{"formula": "orthorhombic Cl3 Cs1 Li2", "sg": "Pbcn", "xc": "r²SCAN+rVV10", "theoretical band gap Eg [eV]": 6.20}
{"formula": "cubic C1 Co3 Ta3", "sg": "Fd-3m", "xc": "DFT-r2SCAN", "theoretical band gap Eg [eV]": 0.00}
{"formula": "Ag2CdSnSe4", "sg": "Pmn21", "case": "no spin", "xc": "r²SCAN+rVV10", "theoretical band gap Eg [eV]": 0.23}
{"formula": "monoclinic F8 Sn1 Ti1", "sg": "P2/c", "xc": "DFT-HSE06", "theoretical band gap Eg [eV]": 6.47}